Rh3Ni (Pm-3m) / PET-OMat-S (machine-learned potential) / speed of sound (longitudinal, polycrystalline) 5.800 km s⁻¹ / polycrystalline transverse sound velocity 3.169 km s⁻¹ / elastic Debye temperature θD 443.3 K